Simulation summary

We ran r2SCAN on Mo2Be (space group I4/mcm) and found that its formation energy per atom is -0.09 eV atom⁻¹. When La2W2N5H (space group Amm2) is calculated with HSE06, the calculated band gap Eg is 0.00 eV. We ran Boltzmann equation in r2SCAN+rVV10 on Mn3FeS6 (space group R-3) (remark: without scattering by electrons or spins; metallic, and in good metals electrons carry most of the heat; the lattice part leaves out scattering by electrons, so may be too high) and found that its lattice thermal conductivity anisotropy ratio κ_max/κ_min at 300 K (BTE, r2SCAN) is 1.37, its lowest directional κL at 300 K (r2SCAN, phonon BTE) is 1.88 W m⁻¹ K⁻¹ and its average lattice thermal conductivity at 300 K from the Boltzmann transport equation with r2SCAN is 2.34 W m⁻¹ K⁻¹. We ran r2SCAN on pyroxene-type BiGaO3 and found that its electronic part of the relative permittivity at the r²SCAN level is 4.81. When PbBiVO5 (space group C2/m) is calculated with HSE06, the calculated band gap Eg is 3.70 eV. When LiSc3S4 (space group Cmmm) is calculated with phonons alone in r2SCAN, at 300 K, the electron λ_mfp (300 K, r2SCAN) is 5.4 nm. We ran r2SCAN on Th2Pd2In (space group P4/mbm) and found that its calculated density is 10.94 g/cm³, its E_hull (compound itself excluded from the hull) is -52 meV atom⁻¹, its cohesive energy is 5.34 eV atom⁻¹ and its DOS at the Fermi level is 0.70 per eV per atom. We ran HSE06+D3 on Ag2SiTeS2 (space group Cmc2_1) and found that its calculated band gap Eg is 2.34 eV. When the (01-1) surface of Ag3Cu3P2S8 (space group P1) is calculated with r2SCAN+rVV10, the E_surf is 0.34 J/m^2. We ran r2SCAN+rVV10 on ordered GaSb0.125As0.875 (space group P-42m) and found that its average volume per atom is 23.2 Å³ per atom. When Nb3S2 (space group I4/mmm) is calculated with optB86b-vdW, the average volume per atom is 17.1 Å³ per atom. When TbMoO4F (space group P2_1/c) is calculated with Boltzmann equation in r2SCAN, the wave-like tunneling fraction of the lattice thermal conductivity at 300 K from the Boltzmann transport equation with r2SCAN is 14.24 %, the lattice thermal conductivity anisotropy ratio κ_max/κ_min at 300 K (BTE, r2SCAN) is 1.37, the lowest directional κL at 300 K (r2SCAN, phonon BTE) is 2.10 W m⁻¹ K⁻¹, the mean relative spectral width of the phonon modes at 300 K from Boltzmann transport theory at the r²SCAN level is 2.99 % and the κl,avg at T = 300 K (r²SCAN) is 2.48 W m⁻¹ K⁻¹.